| crystal | space group | case | theory | remark | result |
|---|---|---|---|---|---|
| diamond-cubic Ge | - | interstitial C atom, at the measured lattice, charge +1, spin 1/2, about C2v symmetry, nucleus: Ge with 4 Ge at 2.43 to 2.45 Å, 5.54 Å from the atom with the most spin, mean of 4 alike | DD-PBE0 on HSE06 geometries | - | net spin on the atom (in its Voronoi cell) 0.012 electrons |
| ferroelectric orthorhombic HfO₂ | - | W-for-Hf substitution, charge -2, spin 1, about C1 symmetry, nucleus: Hf with 7 O at 2.08 to 2.27 Å, 3.78 Å from the atom with the most spin | DD-PBE0 on HSE06 geometries | this charge is never the stable one; the electron may be partly the host's own | net spin on the atom (in its Voronoi cell) 0.006 electrons |
| cubic O₃Y₂ | #206 | Co-for-Y substitution, charge -2, spin 1, on the Y site with 6 O at a mean 2.28 Å, about C1 symmetry, nucleus: Y with 6 O at 2.23 to 2.34 Å, 3.28 Å from the atom with the most spin | hybrid DFT (HSE06) | - | net spin on the atom (in its Voronoi cell) -0.038 electrons; net s spin on the atom (in its PAW sphere) -0.002 electrons; net p spin on the atom (in its PAW sphere) -0.006 electrons; net d spin on the atom (in its PAW sphere) -0.021 electrons; net f spin on the atom (in its PAW sphere) -0.001 electrons |
| 4H-CSi | #186 | vanadium-for-Si substitution adjacent to a S-for-C substitution, 4H polytype, charge +2, spin 1/2, on the quasi-cubic site of C and the quasi-cubic site of Si, about Cs symmetry, nucleus: Si with 4 C at 1.86 to 1.90 Å, 3.23 Å from the atom with the most spin, mean of 2 alike | hybrid DFT (HSE06) | - | net spin on the atom (in its Voronoi cell) 0.003 electrons; net s spin on the atom (in its PAW sphere) 0.001 electrons; net p spin on the atom (in its PAW sphere) 0.001 electrons |
| HfO₄Si | #141 | P-for-Si substitution adjacent to a P-for-Si substitution, charge +1, spin 1/2, about C1 symmetry, nucleus: Hf with 8 O at 2.10 to 2.37 Å, 3.52 Å from the atom with the most spin | DD-PBE0 on HSE06 geometries | this charge is never the stable one | net spin on the atom (in its Voronoi cell) 0.008 electrons |
| Si-I | - | Si vacancy adjacent to a substitutional Bi impurity, charge 0, spin 1/2, about Cs symmetry, nucleus: Si with 3 Si at 2.34 to 2.35 Å and 1 Bi at 2.71 Å, 4.57 Å from the atom with the most spin | PBEsol on HSE06 geometries | the ground state is unsure; may be spin-contaminated | net spin on the atom (in its Voronoi cell) -0.022 electrons |
| monoclinic O₂Zr | #14 | W-for-Zr substitution, charge +1, spin 1/2, about C1 symmetry, nucleus: W with 7 O at 1.91 to 2.24 Å, part of the defect and with the most spin | r²SCAN on HSE06 geometries | - | net spin on the atom (in its Voronoi cell) 0.737 electrons |
| zincblende AsGa | - | interstitial Ta atom, charge +1, spin 1, about C3v symmetry, nucleus: Ta with 4 Ga at 2.52 to 2.70 Å and 6 As at 2.83 to 2.89 Å, part of the defect and with the most spin | hybrid DFT (HSE06) | - | net spin on the atom (in its Voronoi cell) 1.256 electrons; net s spin on the atom (in its PAW sphere) 0.167 electrons; net d spin on the atom (in its PAW sphere) 1.003 electrons |
| zincblende GaP | #216 | Sn-for-P substitution, charge +1, spin 1, about C3v symmetry, nucleus: Sn with 4 Ga at 2.53 to 2.65 Å, part of the defect and with the most spin | DD-PBE0 on HSE06 geometries | the ground state is unsure | net spin on the atom (in its Voronoi cell) 0.501 electrons |
| A-La₂O₃ | - | Bi-for-La substitution, charge +1, spin 1/2, about C3v symmetry, nucleus: La with 7 O at 2.35 to 2.71 Å, 2.48 Å from the atom with the most spin, mean of 6 alike | DD-PBE0 on HSE06 geometries | this charge is never the stable one | net spin on the atom (in its Voronoi cell) 0.001 electrons |
| corundum (Al₂O₃) | - | vanadium-for-Al substitution, charge 0, spin 1, about C3 symmetry, nucleus: V with 6 O at 1.94 to 2.03 Å, part of the defect and with the most spin | r²SCAN on HSE06 geometries | - | net spin on the atom (in its Voronoi cell) 1.816 electrons |
| anatase O₂Ti | #141 | Y-for-Ti substitution adjacent to a N-for-O substitution, charge -1, spin 1/2, about C2v symmetry, nucleus: Y with 5 O at 2.12 to 2.24 Å and 1 N at 2.34 Å, part of the defect, 2.34 Å from the atom with the most spin | r²SCAN on HSE06 geometries | this charge is never the stable one | net spin on the atom (in its Voronoi cell) 0.007 electrons |
| monoclinic Ga₂O₃ | - | Li-for-Ga substitution adjacent to an In-for-Ga substitution, charge -1, spin 1/2, on the Ga site with 4 O at a mean 1.84 Å and the Ga site with 6 O at a mean 2.00 Å, about C1 symmetry, nucleus: Ga with 4 O at 1.78 to 1.88 Å, 3.23 Å from the atom with the most spin | hybrid DFT (HSE06) | - | net spin on the atom (in its Voronoi cell) -0.001 electrons; net p spin on the atom (in its PAW sphere) -0.001 electrons |
| zincblende InP | #216 | antisite In on the P sublattice, charge 0, spin 1, about C3v symmetry, nucleus: In with 3 P at 2.53 to 2.56 Å and 1 In at 2.79 Å, 2.79 Å from the atom with the most spin, mean of 3 alike | PBEsol on HSE06 geometries | - | net spin on the atom (in its Voronoi cell) 0.173 electrons |
| tetragonal SrTiO3 | I4/mcm | Ni on Ti's site, charge -1, spin 1/2, about C1 symmetry, nucleus: Ni with 6 O at 1.90 to 2.06 Å, part of the defect and with the most spin | PBEsol on HSE06 geometries | some of the distortion may be the host's own | net spin on the atom (in its Voronoi cell) 0.750 electrons |
| ordered Hf₀.₅Zr₀.₅O₂ | #7 | W-for-Hf substitution adjacent to an Al-for-Hf substitution, polar orthorhombic phase, Hf and Zr in alternate (001) planes, charge 0, spin 1/2, about C1 symmetry, nucleus: Zr with 7 O at 2.06 to 2.27 Å, 3.39 Å from the atom with the most spin | hybrid DFT (HSE06) | - | net spin on the atom (in its Voronoi cell) 0.007 electrons; net s spin on the atom (in its PAW sphere) 0.002 electrons; net d spin on the atom (in its PAW sphere) 0.005 electrons |
| wurtzite AlN | #186 | Y-for-Al substitution adjacent to a Hf-for-Al substitution, charge -1, spin 1, about Cs symmetry, nucleus: Hf with 5 N at 2.08 to 2.85 Å, part of the defect and with the most spin | DD-PBE0 on HSE06 geometries | - | net spin on the atom (in its Voronoi cell) 0.650 electrons |
| diamond (C) | - | substitutional Y impurity, charge +2, spin 3/2, about C3v symmetry, nucleus: Y with 12 C at 2.00 to 2.61 Å, part of the defect, 2.0 Å from the atom with the most spin | DD-PBE0 on HSE06 geometries | the ground state is unsure | net spin on the atom (in its Voronoi cell) 0.294 electrons |
| rutile O₂Sn | #136 | Ca-for-Sn substitution, charge 0, spin 1, about C2v symmetry, nucleus: Sn with 6 O at 1.96 to 2.14 Å, 2.14 Å from the atom with the most spin, mean of 2 alike | DD-PBE0 on HSE06 geometries | - | net spin on the atom (in its Voronoi cell) -0.006 electrons |